- rhombohedral Ni3Ga3Ge2 (nickel gallium germanide) [R3m], (10-14) face, non-spin-polarized: r2SCAN meta-GGA surface energy γ 1.10 J m⁻²
- trigonal Sc8Ti13C19 (scandium titanium carbide) [P-3], (01-11) face: r2SCAN meta-GGA surface energy γ 2.03 J m⁻²
- rhombohedral GaAlSe3 (gallium aluminum selenide) [R3m], (11-26) face: r²SCAN+rVV10 surface energy γ 0.55 J m⁻²
- tetragonal SrAg2O4 (strontium silver oxide) [P42/mmc], (110) face: r2SCAN meta-GGA surface energy γ 0.94 J m⁻²
- monoclinic Ti-Ga compound Ti5Ga2 [P21/m], (100) face: DFT (PBEsol) surface energy γ 2.17 J m⁻²
- monoclinic LiSiO(OH)3 [Pc], (11-1) face: r²SCAN+D4 (remark: perhaps lowered by a distortion) surface energy γ 0.54 J m⁻²
- rhombohedral Li3Ga5N6 (lithium gallium nitride) [R3m], (02-21) face: r2SCAN meta-GGA (remark: may be polar) surface energy γ 1.50 J m⁻²
- cubic PdGe2 (palladium germanide) [Pa-3], (111) face: r²SCAN+rVV10 surface energy γ 0.72 J m⁻²
- orthorhombic Y-Hf-Re compound YHf2Re6 [Cmcm], (100) face: r2SCAN meta-GGA surface energy γ 2.71 J m⁻²
- VMnP [P-62m], (140) surface: r²SCAN+rVV10 surface energy γ 2.04 J m⁻²
- tetragonal Mn5GaB2 (manganese gallium boride) [I4/mcm], (105) face: r2SCAN meta-GGA surface energy γ 1.93 J m⁻²
- NaMoO3 [Pnma], (021) surface: r2SCAN meta-GGA (remark: perhaps lowered by a distortion) surface energy γ 1.24 J m⁻²
- rhombohedral Ac-Bi compound Ac3Bi2 [R-3m], (0001) face: optB86b-vdW surface energy γ 0.60 J m⁻²
- orthorhombic CdBeS2 (cadmium beryllium sulfide) [Pna21], (110) face: r2SCAN meta-GGA surface energy γ 0.48 J m⁻²
- cubic Nb-In compound Nb3In [Pm-3n], (211) face: r2SCAN meta-GGA surface energy γ 1.92 J m⁻²
- monoclinic Sn3O4 (tin oxide) [P21/c], (211) face: r2SCAN meta-GGA surface energy γ 0.61 J m⁻²
- monoclinic Be2BPN4 [P21/c], (120) face: r2SCAN meta-GGA surface energy γ 1.44 J m⁻²
- orthorhombic LiInTe2 (lithium indium telluride) [Pna21], (120) face: r2SCAN meta-GGA surface energy γ 0.31 J m⁻²
- tetragonal LiAlSiTe4 [I-4], (110) face: r²SCAN+rVV10 surface energy γ 0.52 J m⁻²
- cubic Re3Si4Te3 [Im-3m], (110) face: r²SCAN+rVV10 surface energy γ 1.12 J m⁻²
- monoclinic Ba3SrSi2 (barium strontium silicide) [P21/m], (100) face: DFT (PBEsol) surface energy γ 0.50 J m⁻²
- rhombohedral Eu6TeO12 [R-3], (0001) face: r2SCAN meta-GGA surface energy γ 0.83 J m⁻²
- orthorhombic AcGe (actinium germanide) [Cmcm], (010) face: r2SCAN meta-GGA surface energy γ 0.65 J m⁻²
- orthorhombic Hf-Ni-Al compound HfNiAl [Imma], (103) face, non-spin-polarized: r2SCAN meta-GGA surface energy γ 2.16 J m⁻²
- orthorhombic Y2TiO5, (210) face: r2SCAN meta-GGA surface energy γ 0.91 J m⁻²
- cubic La2Te2O7 [Fd-3m], (331) face: r2SCAN meta-GGA surface energy γ 0.13 J m⁻²
- tetragonal Li2Ba4Si4O12Te [I-42m], (001) face: r2SCAN meta-GGA surface energy γ 0.74 J m⁻²
- tetragonal TiPt5Si (titanium platinum silicide) [P4/mmm], (111) face: r2SCAN meta-GGA surface energy γ 2.03 J m⁻²
- monoclinic K3PtO4 (potassium platinum oxide) [C2/m], (10-1) face: r2SCAN meta-GGA (remark: perhaps lowered by a distortion) surface energy γ 0.24 J m⁻²
- orthorhombic Cs3Zn3As2P [Cmcm], (100) face: r2SCAN meta-GGA surface energy γ 0.32 J m⁻²
- CaTa2O4 [Pmm2], (010) surface: r2SCAN meta-GGA surface energy γ 1.03 J m⁻²
- triclinic Mn-Fe-Co compound Mn11Fe2Co25 [P-1], (010) face: r2SCAN meta-GGA surface energy γ 2.62 J m⁻²